1. rhombohedral gallium(II) sulfide (space group R-3m), nanosheet, N = 3 layers: HSE06@PBE electron affinity (EA) 3.64 eV